ordered SrScAgTe₀.₅Se₂.₅ in Cm, monoclinic by GGA-PBEsol => mean atomic volume 23.9 A^3/atom
BaSrPt2Te2 in Imm2 by SOGGA => mean atomic volume 26.6 A^3/atom
SrSnS₃ in R3̄, rhombohedral by GGA-PBEsol => mean atomic volume 25.4 A^3/atom
Mg₈PdAu₂ in Immm, orthorhombic by PET-OMat-S (machine-learned potential) => mean atomic volume 19.4 A^3/atom
Ga5AlN3As3 in P31m by PET-OMAD-S (machine-learned potential) => mean atomic volume 16.5 A^3/atom
LaRh₄In₆ in I4̄2m, tetragonal by r2SCAN meta-GGA => mean atomic volume 21.7 A^3/atom
Ti₃AlO in Cmcm, orthorhombic by GGA-PBEsol => mean atomic volume 13.5 A^3/atom
WSe₃ in Cmcm, orthorhombic by DFT-LDA => mean atomic volume 23.8 A^3/atom
CaLa2ThN4 in I4/mmm by PET-OMat-S (machine-learned potential) => mean atomic volume 17.8 A^3/atom
CaIrAu in Imma by vdW-DF3-opt2 => mean atomic volume 19.2 A^3/atom
La2RhAs2 in P63/mmc by r²SCAN+rVV10 => mean atomic volume 24.8 A^3/atom
YScZnIn in P4₂/mmc, tetragonal by GGA-PBEsol => mean atomic volume 22.0 A^3/atom